Computed values

antimonselite (Sb2Se3), titanium at an interstitial site
functional: r2SCAN+rVV10
shortest Ti–Se bond length, q = +4: 2.39 Å
shortest Ti–Se bond length, q = +3: 2.45 Å
shortest Ti–Se bond length, q = +2: 2.53 Å
shortest Ti–Se bond length, q = 0: 2.33 Å
shortest Ti–Se bond length, q = -1: 2.38 Å
shortest Ti–Se bond length, q = -2: 2.38 Å